compound; case; theory; remark; transition level above the valence band top at a hydrostatic volume change of -1.5% (0/-1) [eV]; transition level above the valence band top at a hydrostatic volume change of +1.5% (0/-1) [eV]; transition level above the valence band top at -2% biaxial strain in the (001) plane (0/-1) [eV]; transition level above the valence band top at -1% strain under uniaxial stress along [100] in the most favourable orientation (0/-1) [eV]; transition level above the valence band top at +1% strain under uniaxial stress along [100] in the most favourable orientation (0/-1) [eV]
α-Al2O3; (Zr_Al–F_O) defect complex, in its lowest form at each charge; HSE06 hybrid DFT; "the spin is unsure; the supercell may bias an open shell's anisotropy; not checked against measurements"; 6.638; 6.675; 6.944; 6.694; 6.584